Simulation summary

crystal  symmetry  case  method  D(E) averaged from about 0.4 eV below to about 0.4 eV above E_F [states/eV per atom]
Ti3WAl2C2  P3m1, no. 156  neutral Al-on-C antisite (next to 6 Ti), 32 atoms per supercell  AM05  0.463